Computed values

Compound & System & Method & Remark & ε(+2/0) − E$_{VBM}$, 4H-SiC [eV] \\
\hline
P on Si's site with added H near the interface of nitrided SiO2 on the polar faces of 4H-SiC & Si-face 4H-SiC(0001)/nitrided SiO$_{2}$ interface 1, 5.8 Å on the 4H-SiC side & r²SCAN & one site in one model; the passivant doesn't stay bonded at the defect; the same calculation in HSE06 missed its lab check & 0.97 \\